First-principles data

Ta2AsPO10 [P-4m2, No. 115]; r²SCAN (remark: doubtful: the cell and its end members may not have kept one structure); ΔH_mix relative to TaPO5 (P4/nmm) and TaAsO5 (P4/nmm): 13.20 meV atom⁻¹